First-principles data

Crystal & Space group & Method & Formation energy [eV/atom] \\
\hline
TiV3 & P4/nmm & PBEsol & 0.0 \\